Simulation summary

According to r2SCAN+rVV10, a (331)-oriented Ta3Nb surface (Fm-3m, cubic) has a surface energy of 3.0 J/m².
At the r2SCAN+rVV10 level, a (110)-oriented La3BiO7 surface (Cmcm, orthorhombic) (remark: may be polar) shows a surface energy of 1.2 J/m².
According to r²SCAN, a (32-51)-oriented W6Mo surface (R-3, rhombohedral) has a surface energy of 3.7 J/m².
At the r²SCAN level, the (0001) surface of Nb3Mo3SnGe (R3) shows a surface energy of 2.5 J/m².
At the r²SCAN level, a (219)-oriented Pd4Cu3Al2 surface (I4/mmm, tetragonal) shows a surface energy of 1.7 J/m².
At the r²SCAN level, a (30-31)-oriented CaAu2Zn3 surface (P6/mmm, hexagonal) shows a surface energy of 1.0 J/m².
According to r2SCAN+rVV10, the (02-21) surface of HoAu3Ga7 (R-3c) has a surface energy of 1.3 J/m².
According to r²SCAN, the (20-23) surface of Zr2Fe3Ge (P63/mmc) has a surface energy of 2.3 J/m².